formula & space group & functional & remark & maximum zone-center phonon frequency (no LO-TO splitting) [1/cm] \\
\hline
TaMoN2 & P-3m1 & GGA-PBEsol & without LO-TO splitting & 603 \\